amorphous SiO₂ with one OH group per six Si atoms (Si₃₆O₇₅H₆ model), reaction Si-OH + NH3 → Si-NH2 + H2O of one molecule with one Si-OH bond, at one 1.61 Å bond picked as typical, with the attacked Si bonded to 4 O, and the leaving O to 1 H and 1 Si at an angle of 123° to the bond | transition-state theory on r2SCAN+rVV10 (remark: not checked against measurements; the glass is a bond-switching model; no tunnelling or back reaction) | log10 of the prefactor in s⁻¹ (including the zero-point term, 900 °C): 12.3
low quartz (silica), V_Si defect, charge -3, spin 1/2, about C1 symmetry, nucleus: Si with 4 O at 1.61 to 1.62 Å, part of the defect, 3.88 Å from the atom with the most spin | HSE06 hybrid DFT (remark: HSE06, which gave the structure, may spread the hole too far; the isotropic part lacks core polarization) | principal ²⁹Si hyperfine value (smallest in size): 0.21 MHz | principal ²⁹Si hyperfine value (middle in size): 0.29 MHz | principal ²⁹Si hyperfine value (largest in size): -0.42 MHz
zinc-blende AlP (space group F-43m), Ti on Al's site | DD-RSH-CAM | distance from the Ti atom to its nearest neighbour, P (charge +1): 2.38 Å | displacement of the Ti atom from the lattice site (charge +1): 0.07 Å | distance from the Ti atom to its nearest neighbour, P (charge 0): 2.43 Å | displacement of the Ti atom from the lattice site (charge 0): 0.06 Å | distance from the Ti atom to its nearest neighbour, P (charge -1): 2.47 Å | displacement of the Ti atom from the lattice site (charge -1): 0.01 Å
gaseous GeMe3F, name: fluorotrimethylgermane | ωB97M-V//ωB97X-D3(BJ) (remark: not checked against measurements) | vertical ionization energy: 10.61 eV | adiabatic ionization energy: 9.62 eV
gaseous AlH2(CF3), name: dihydrido(trifluoromethyl)aluminium | ωB97M-V without VV10//ωB97X-D3(BJ) | dipole moment: 2.46 D
CO adsorbed on Ir(111) | RPBE//rev-vdW-DF2 (remark: the same calculation in rev-vdW-DF2 missed its lab check) | adsorption energy (negative if bound): -1.80 eV | formation energy (against CH4(g), H2O(g) and H2(g)): 0.92 eV
amorphous InGaZnO_x (In/Ga/Zn molar ratio 1/4/1), O atom (bonded to 2 Ga and 1 Zn; 3.14 Å from the defect) at an O vacancy holding two H (charge +2; as one H on metal and a hydroxyl; the missing O was bonded to 1 In and 2 Ga; nearest metals Ga at 1.6 Å, Ga at 2.0 Å, In at 2.6 Å, Ga at 3.2 Å and Ga at 3.3 Å) | HSE06 on r2SCAN geometries (remark: such values missed their lab check; a learned potential made the glass) | quadrupole coupling C_Q of ¹⁷O: 4.73 MHz
gaseous InF3(NHMe2), name: (dimethylamine)trifluoroindium | binary-encounter-Bethe (BEB) theory on Hartree-Fock orbitals with an ωB97M-V threshold (remark: not checked against measurements) | total electron-impact ionization cross section at 100 eV: 13.1 Å² | total electron-impact ionization cross section at 200 eV: 11.7 Å² | total electron-impact ionization cross section at 500 eV: 7.58 Å² | total electron-impact ionization cross section at 1000 eV: 4.79 Å²
HCl* + * → Cl* + H* on Si-terminated Mo₃Si(110), with * a surface site | rev-vdW-DF2 (remark: not checked against measurements) | reaction energy (each species adsorbed separately): -0.87 eV
acac loss from adsorbed RuO(acac), giving RuO* + acac*, on Ru(10-11), acac: acetylacetonate | r2SCAN+rVV10//rev-vdW-DF2 (remark: this method puts whole depositions too far uphill) | reaction energy (each species adsorbed separately): -0.24 eV
the reaction CHNH* → HCN* + H* on Rh(111) | rev-vdW-DF2 (remark: not checked against measurements) | reaction energy (each species adsorbed separately): 0.20 eV
InMe2(OiPr) adsorbed on hydroxylated α-Al2O3(0001), with 15.3 bridging OH per nm², coverage 0.73 per nm², intact | r2SCAN+rVV10 (remark: not checked against measurements; counts from the monomer, though the vapour can be largely dimers) | adsorption energy (negative if bound): -2.04 eV